Calculated properties

Within HISS + transition-state theory with r2SCAN prefactors, an O vacancy in amorphous InGaZnO4 (168-atom sample no. 2) (remark: a learned potential made the glass; not checked against measurements) is found to have a log10 of the defect's diffusivity in cm²/s (at 100 °C, Fermi level at the conduction band minimum, with trapping at charge 0) of -21.3, a log10 of the defect's diffusivity in cm²/s (at 200 °C, Fermi level at the conduction band minimum, with trapping at charge 0) of -17.0, a log10 of the defect's diffusivity in cm²/s (at 300 °C, Fermi level at the conduction band minimum, with trapping at charge 0) of -14.3 and a log10 of the defect's diffusivity in cm²/s (at 400 °C, Fermi level at the conduction band minimum, with trapping at charge 0) of -12.5.